{"formula": "4H-SiC", "case": "Ge_Si–F_C pair, 4H polytype, charge 0, spin 1/2, on the hexagonal site of Si and the quasi-cubic site of C, about C1 symmetry, nucleus: Si with 3 C at 1.83 to 1.85 Å and 1 Si at 2.65 Å, with the most spin", "xc": "r2SCAN on HSE06 geometries", "remark": "the isotropic part lacks core polarization", "isotropic hyperfine constant a(²⁹Si) [MHz]": -148, "A_dip(²⁹Si) (A∥ = A_iso + 2A_dip) [MHz]": -52.7}
{"formula": "diamond cubic Si", "sg": "Fd-3m", "case": "Ga on Si's site next to Se on Si's site, charge 0, spin 1/2, about C3v symmetry, nucleus: Si with 4 Si at 2.35 to 2.36 Å, 3.72 Å from the atom with the most spin, mean of 6 alike", "xc": "DFT-HSE06", "remark": "probably depends on the cell's size; the isotropic part lacks core polarization", "isotropic hyperfine constant a(²⁹Si) [MHz]": -15.8, "A_dip(²⁹Si) (A∥ = A_iso + 2A_dip) [MHz]": -0.78}